PBE run on Ba2SnTiO6 (P4/mmm, no. 123), under biaxial strain of +0.8% in the (001) plane finished: volume = 14 A^3/atom
PBE run on Ta2Fe3Pd (P63/mmc) finished: volume = 14 A^3/atom